Computed values

monoclinic GeSi₂O₆ in C2, ε_biax = -0.5% in the (001) plane by PBE -> V/N 13.5 Å^3/atom